DFT results

Within LDA, Sr2PtPd3Si4 (space group C222) is found to have an electronic density of states near the Fermi level (within about 0.4 eV) of 0.476 states/eV per atom.